First-principles data

HSE predicts that the (101̄0) facet of hexagonal Y₂PdAs₂ (P6₃mc) (thickness t = 11.0 Å) has a D(E) averaged from about 0.2 eV below to about 0.2 eV above EF of 0.203 states/eV per atom.

GGA-PBEsol gives the (110) facet of tetragonal Ti₅Ru₄Rh (P4/mmm) (thickness t = 6.5 Å) a D(E) averaged from about 0.2 eV below to about 0.2 eV above EF of 0.765 states/eV per atom.

GGA-PBEsol predicts that the (110) facet of cubic TiMo₂Al (F4̄3m) (thickness t = 6.6 Å) has a D(E) averaged from about 0.2 eV below to about 0.2 eV above EF of 0.819 states/eV per atom.

r²SCAN gives Ti3CrRu4 (P4/mmm) a D(E) averaged from about 0.2 eV below to about 0.2 eV above EF of 0.499 states/eV per atom, a spin polarization near the Fermi level of 61.86 % and a max. atomic spin moment ms of 2.581 Bohr magnetons.

r²SCAN gives the (100) surface of La3PdZn (C2/m) (8.2 Å film) a D(E) averaged from about 0.2 eV below to about 0.2 eV above EF of 1.042 states/eV per atom.

HSE12s gives the (010) facet of orthorhombic WRhPt (Imm2) (thickness t = 9.7 Å) a D(E) averaged from about 0.2 eV below to about 0.2 eV above EF of 0.700 states/eV per atom.

r²SCAN predicts that the (010) facet of orthorhombic ScZnSn (Pnma) (thickness t = 8.6 Å) has a D(E) averaged from about 0.2 eV below to about 0.2 eV above EF of 0.578 states/eV per atom.

r²SCAN gives the (101) facet of tetragonal YMnGe (P4/nmm) (thickness t = 10.3 Å) a D(E) averaged from about 0.2 eV below to about 0.2 eV above EF of 0.609 states/eV per atom, a spin polarization near the Fermi level of -29.41 % and a max. atomic spin moment ms of 3.995 Bohr magnetons.

r²SCAN predicts that the (101) facet of tetragonal La₅In₃ (I4/mcm) (thickness t = 13.8 Å) has a D(E) averaged from about 0.2 eV below to about 0.2 eV above EF of 1.018 states/eV per atom.

HSE predicts that the (110) facet of cubic VNi₂Ga (Fm3̄m) (thickness t = 4.0 Å) has a D(E) averaged from about 0.2 eV below to about 0.2 eV above EF of 0.404 states/eV per atom.

HISS gives the (110) facet of tetragonal Mo₈Ru (I4/mmm) (thickness t = 19.8 Å) a D(E) averaged from about 0.2 eV below to about 0.2 eV above EF of 0.589 states/eV per atom.

TASK gives Ca4YSe5 (I4/m) a D(E) averaged from about 0.2 eV below to about 0.2 eV above EF of 0.239 states/eV per atom.

vdW-DF-cx gives rhombohedral Ti₂CSb (R3̄m) a D(E) averaged from about 0.2 eV below to about 0.2 eV above EF of 0.875 states/eV per atom and a mean Fermi velocity ⟨vF⟩ of 3.671 10⁵ m/s.

WC gives the (100) surface of BaCuCrAs2 (I-4m2) (8.1 Å film) a D(E) averaged from about 0.2 eV below to about 0.2 eV above EF of 0.382 states/eV per atom, a spin polarization near the Fermi level of 97.64 % and a max. atomic spin moment ms of 3.555 Bohr magnetons.

r2SCAN+D3(BJ)-ATM gives the (100) surface of Ca2Mg5Y (I4/mmm) (13.3 Å film) (remark: doubtful) a D(E) averaged from about 0.2 eV below to about 0.2 eV above EF of 0.660 states/eV per atom.

HSE predicts that the (100) facet of tetragonal BaFeSi₃ (I4mm) (thickness t = 8.5 Å) has a D(E) averaged from about 0.2 eV below to about 0.2 eV above EF of 0.199 states/eV per atom, a spin polarization near the Fermi level of 21.28 % and a max. atomic spin moment ms of 2.788 Bohr magnetons.

r2SCAN+SOC predicts that the (100) facet of monoclinic V₅Mo₂ (C2/m) (thickness t = 9.0 Å) has a D(E) averaged from about 0.2 eV below to about 0.2 eV above EF of 0.982 states/eV per atom.

optB88-vdW gives the (101) facet of tetragonal Fe₅Ir (P4/mmm) (thickness t = 10.7 Å) a D(E) averaged from about 0.2 eV below to about 0.2 eV above EF of 1.058 states/eV per atom, a spin polarization near the Fermi level of -8.43 % and a max. atomic spin moment ms of 3.108 Bohr magnetons.

r2SCAN+SOC predicts that tetragonal Mg₂Ru₂Sn (P4/mbm) has a D(E) averaged from about 0.2 eV below to about 0.2 eV above EF of 0.826 states/eV per atom.

DFT-LDA predicts that orthorhombic Mg₅In (Amm2) has a D(E) averaged from about 0.2 eV below to about 0.2 eV above EF of 0.397 states/eV per atom.

r2SCAN+SOC predicts that the (100) facet of tetragonal Pd₃Au (I4/mmm) (thickness t = 7.9 Å) has a D(E) averaged from about 0.2 eV below to about 0.2 eV above EF of 1.506 states/eV per atom.

mBEEF predicts that the (100) facet of orthorhombic ScAlGe (Cmcm) (thickness t = 3.9 Å) has a D(E) averaged from about 0.2 eV below to about 0.2 eV above EF of 0.541 states/eV per atom.

DFT-LDA gives orthorhombic Nb₂MoGe₆ (C222) a D(E) averaged from about 0.2 eV below to about 0.2 eV above EF of 0.345 states/eV per atom.

r²SCAN gives hexagonal Fe₆Ge₂P (P6̄2m) a D(E) averaged from about 0.2 eV below to about 0.2 eV above EF of 0.565 states/eV per atom, a spin polarization near the Fermi level of -33.59 % and a max. atomic spin moment ms of 2.601 Bohr magnetons.

r²SCAN predicts that trigonal Ta₂NbCN₂ (P3m1) has a D(E) averaged from about 0.2 eV below to about 0.2 eV above EF of 0.400 states/eV per atom.

r²SCAN gives the (10-10) surface of Zr3PtCu2Al3 (P-62m) (22.7 Å film) a D(E) averaged from about 0.2 eV below to about 0.2 eV above EF of 0.533 states/eV per atom.

TM predicts that CaMnSb2 (P4/nmm) (remark: not the ground state) has a D(E) averaged from about 0.2 eV below to about 0.2 eV above EF of 0.564 states/eV per atom, a spin polarization near the Fermi level of -2.11 % and a max. atomic spin moment ms of 3.355 Bohr magnetons.

GGA-PBEsol predicts that tetragonal Ba₄Mg₅La (P4/mmm) (remark: doubtful) has a D(E) averaged from about 0.2 eV below to about 0.2 eV above EF of 0.991 states/eV per atom.

GGA-PBEsol gives the (101̄0) facet of hexagonal Nb₂ZnAl₃ (P6₃/mmc) (thickness t = 4.4 Å) a D(E) averaged from about 0.2 eV below to about 0.2 eV above EF of 0.962 states/eV per atom.

HSE predicts that a film with its surfaces parallel to the (100) planes of Zr₄N₅ (about 11 Å thick, with oxygen in place of the outermost nitrogen) has a D(E) averaged from about 0.2 eV below to about 0.2 eV above EF of 0.203 states/eV per atom.

GGA-PBEsol predicts that the (112̄0) facet of hexagonal MoNiCu (P6̄m2) (thickness t = 10.2 Å) has a D(E) averaged from about 0.2 eV below to about 0.2 eV above EF of 1.004 states/eV per atom.

GGA-PBEsol gives the (010) facet of monoclinic LaCrOSe₂ (C2/m) (thickness t = 3.9 Å) a D(E) averaged from about 0.2 eV below to about 0.2 eV above EF of 0.400 states/eV per atom, a spin polarization near the Fermi level of 100 % and a max. atomic spin moment ms of 2.492 Bohr magnetons.